Computed values

Q: What does r2SCAN give for oxygen vacancy near the a-HfO2/a-InGa3Zn2O8 interface (d = 4.4 Å from interface 1 into a-HfO2, local coordination 3 × Hf) (remark: one site in one model; shallow levels aren't counted; the defect moves or rebonds away from this site; a lower structure may be missing)?
A: The thermodynamically stable charge state for all Fermi levels in the gap of amorphous InGa3Zn2O8 is 2 e.